First-principles data

bare W(110), N atom (bonded to 3 C, and to W of the surface) of intact adsorbed NMe3, coverage 0.88 per nm² | r2SCAN+rVV10 | bond length N-C: 1.48 Å | bond length N-W (to the surface): 2.39 Å | height above the adsorbate-free surface's top heavy atom: 2.5 Å
(101) surface of α-cristobalite SiO2 with a single-silanol density of 4.9 nm⁻², N atom (in C6H19N3Sb; bonded to 2 C and Sb; accepting an H bond from O) of reacted Sb(NMe2)3 (turned into C6H19N3Sb (with H from the slab, on O)), adsorbate coverage of 0.61 per nm² | r2SCAN+rVV10 (remark: other products may be lower) | bond length N-C: 1.46 Å | bond length N-Sb: 2.09 Å | hydrogen-bond length from H to its acceptor (accepted from O): 1.62 Å | height above the adsorbate-free surface's top heavy atom: 1.8 Å
clean Si(100)-p(2×2) with buckled dimers, N atom (bonded to 3 C, and to Si of the surface) of intact adsorbed NMe3, adsorbate coverage of 0.85 per nm² | r2SCAN+rVV10 | bond length N-C: 1.49 Å | bond length N-Si (to the surface): 1.98 Å | height above the adsorbate-free surface's top heavy atom: 1.5 Å
bare Rh(111), N atom (in C6H18HfN3; bonded to 2 C and Hf, and to Rh of the surface; one of 2 alike) of the adsorbed product of the step Hf(NMe2)4 → Hf(NMe2)3* + NMe2*, coverage 1.01 per nm² | r2SCAN+rVV10 (remark: the product may have lower forms) | bond length N-C: 1.46 Å | bond length N-Hf: 2.13 Å | bond length N-Rh (to the surface): 2.23 Å | height above the adsorbate-free surface's top heavy atom: 2.4 Å
adsorbate-free Mo (110) facet, N atom (in C2H6N; bonded to 2 C, and to 2 Mo of the surface) of the adsorbed product of the step SiMe3* → SiMe2* + Me* (earlier: SiMe3(NMe2) dissociates at its bond to NMe2), adsorbate coverage of 0.89 per nm² | r2SCAN+rVV10 (remark: the product may have lower forms) | bond length N-C: 1.47 Å | bond length N-Mo (to the surface): 2.20 Å | height above the adsorbate-free surface's top heavy atom: 1.8 Å
amorphous HfO2 with 6.7 OH per nm², N atom (bonded to 2 C and Hf; accepting an H bond from O) of intact adsorbed HfCp(NMe2)3, coverage 0.84 per nm² | r2SCAN+rVV10 (remark: one small patch, and a learned potential made the glass; at best metastable, as a reacted form is lower; a bond of the surface opens) | bond length N-C: 1.46 Å | bond length N-Hf: 2.08 Å | hydrogen-bond length from H to its acceptor (accepted from O): 1.78 Å | height above the adsorbate-free surface's top heavy atom: 1.1 Å
Ru(0001), with a quarter layer of O in hcp hollows (2×2), N atom (bonded to 2 C, and to Ru of the surface) of intact adsorbed pyridine, coverage 0.99 per nm² | r2SCAN+rVV10 | bond length N-C: 1.35 Å | bond length N-Ru (to the surface): 2.21 Å | height above the adsorbate-free surface's top heavy atom: 1.1 Å
InGaZnO4 (amorphous, 6.9 surface OH per nm²), N atom (bonded to 2 C and Ti; accepting an H bond from O; one of 3 alike) of intact adsorbed Ti(NMe2)4, adsorbate coverage of 0.86 per nm² | r2SCAN+rVV10 (remark: one small patch, and a learned potential made the glass; the surface is metastable, as it has a lower form) | bond length N-C: 1.46 Å | bond length N-Ti: 1.97 Å | hydrogen-bond length from H to its acceptor (accepted from O): 1.88 Å | height above the adsorbate-free surface's top heavy atom: 0.7 Å
4H-SiC [No. 186], pair made of a phosphorus atom occupying a carbon lattice site and nitrogen at an interstitial site, 4H polytype, 0 charge state, C1 symmetry | RPBE at r2SCAN's lattice | bond length N-C (at the defect): 1.431 Å
adsorbate-free Cu (100) facet, N atom (in C2H6N; bonded to 2 C, and to 2 Cu of the surface) of the adsorbed product of the step SiMe3(NMe2) → SiMe3* + NMe2*, adsorbate coverage of 0.99 per nm² | r2SCAN+rVV10 (remark: the product may have lower forms) | bond length N-C: 1.46 Å | shortest bond length N-Cu (to the surface): 1.99 Å | longest bond length N-Cu (to the surface): 2.00 Å | height above the adsorbate-free surface's top heavy atom: 1.7 Å
bare TiN(100), N atom (in C6H18HfN3; bonded to 2 C and Hf, and to Ti of the surface; one of 2 alike) of the adsorbed product of the step Hf(NMe2)4 → Hf(NMe2)3* + NMe2*, coverage 0.86 per nm² | r2SCAN+rVV10 (remark: the program warned about the relaxation's electronic state; the product may have lower forms) | bond length N-C: 1.46 Å | bond length N-Hf: 2.12 Å | bond length N-Ti (to the surface): 2.36 Å | height above the adsorbate-free surface's top heavy atom: 2.3 Å
adsorbate-free Ir (111) facet, N atom (in C2H6N; bonded to 2 C, and to 2 Ir of the surface) of the adsorbed product of the step Hf(NMe2)4 → Hf(NMe2)3* + NMe2*, adsorbate coverage of 0.98 per nm² | r2SCAN+rVV10 (remark: the product may have lower forms) | bond length N-C: 1.47 Å | shortest bond length N-Ir (to the surface): 2.10 Å | longest bond length N-Ir (to the surface): 2.22 Å | height above the adsorbate-free surface's top heavy atom: 1.8 Å